Calculated properties

We ran ωB97M-V//ωB97X-D3(BJ) on the gas-phase dissociative ionization e⁻ + HfCl4(OH2) → HfCl3(OH2) + Cl⁺ + 2 e⁻ (remark: not checked against measurements) and found that its reaction threshold energy from thermochemistry at 0 K is 18.12 eV.
When the gas-phase dissociative electron attachment e⁻ + AgCp → Ag⁻ + Cp is calculated with ωB97M-V//ωB97X-D3(BJ) (remark: not checked against measurements), the reaction threshold energy from thermochemistry at 0 K is 0.48 eV.
When the gas-phase dissociative ionization e⁻ + TiCl(OMe)2 → Ti(OMe)2⁺ + Cl + 2 e⁻ is calculated with r2SCAN-D4//ωB97X-D3(BJ) (remark: not checked against measurements), the reaction threshold energy from thermochemistry at 0 K is 11.36 eV.
When the gas-phase dissociative ionization e⁻ + AlMe2(nPr) → AlMe2⁺ + nPr + 2 e⁻ is calculated with PBE0-D3(BJ)//ωB97X-D3(BJ) (remark: not checked against measurements), the reaction threshold energy from thermochemistry at 0 K is 9.34 eV.
When the gas-phase dissociative ionization e⁻ + ZnMe(OSiH3) → Zn(OSiH3)⁺ + CH3 + 2 e⁻ is calculated with B2GP-PLYP-D3(BJ)//ωB97X-D3(BJ) (remark: not checked against measurements), the reaction threshold energy from thermochemistry at 0 K is 11.93 eV.
We ran PBE0-D3(BJ)//ωB97X-D3(BJ) on the gas-phase dissociative ionization e⁻ + CrO2Cl → CrOCl + O⁺ + 2 e⁻ (remark: not checked against measurements; the double hybrid and the other functionals disagree) and found that its reaction threshold energy from thermochemistry at 0 K is 18.04 eV.
When the gas-phase dissociative electron attachment e⁻ + Zr(MeCp)Me → Zr(MeCp)⁻ + CH3 is calculated with ωB97M-V//ωB97X-D3(BJ) (remark: not checked against measurements; spin-contaminated), the reaction threshold energy from thermochemistry at 0 K is 2.49 eV.
We ran PBE0-D3(BJ)//ωB97X-D3(BJ) on the gas-phase ion-pair formation e⁻ + SiH3(NMe2) → SiH2(NMe2)⁺ + H⁻ + e⁻ (remark: not checked against measurements) and found that its reaction threshold energy from thermochemistry at 0 K is 9.35 eV.
We ran ωB97M-V//ωB97X-D3(BJ) on the gas-phase ion-pair formation e⁻ + BH3(thf) → BH2(thf)⁺ + H⁻ + e⁻ (thf: tetrahydrofuran) (remark: not checked against measurements) and found that its reaction threshold energy from thermochemistry at 0 K is 8.18 eV.
When the gas-phase dissociative ionization e⁻ + SiCl(OEt) → Si(OEt)⁺ + Cl + 2 e⁻ is calculated with PBE0-D3(BJ)//ωB97X-D3(BJ) (remark: not checked against measurements), the reaction threshold energy from thermochemistry at 0 K is 10.83 eV.
When the gas-phase dissociative electron attachment e⁻ + InMe2(NCO) → InMe2⁻ + NCO is calculated with ωB97M-V//ωB97X-D3(BJ) (remark: not checked against measurements), the reaction threshold energy from thermochemistry at 0 K is 2.95 eV.
When F atom elimination from AlHFCl upon gas-phase electron capture to leave the AlHCl⁻ anion is calculated with B2GP-PLYP-D3(BJ)//ωB97X-D3(BJ) (remark: not checked against measurements), the reaction threshold energy from thermochemistry at 0 K is 5.21 eV.